Tl2O2ClBr in Pmm2 / SCAN+rVV10 / electron effective mass: 0.22 m_e
W3GaC2 in P6_3/mmc, hexagonal, at 16 gigapascals / DFT-PBEsol / calculated bandgap: 0.00 eV